DFT results

When AgHg₂InSSe₃ (space group Cm) is calculated with PET-OMat-S+D3(BJ) (machine-learned potential) (remark: without LO-TO splitting), the highest-frequency Γ mode without LO–TO splitting is 283 cm-1.
We ran HSE06 on BP₂Ti₆ (space group P6̄2m) and found that its softest optical mode frequency at q = 0 (negative if unstable) is 232.5 cm-1.
When Ca₂DyS₃ (space group P3̄m1) is calculated with PET-OMat-S (machine-learned potential) (remark: without LO-TO splitting), the highest-frequency Γ mode without LO–TO splitting is 298 cm-1.
We ran HSE06 on MoTi₃ (space group Amm2) and found that its calculated band-gap energy is 0.00 eV.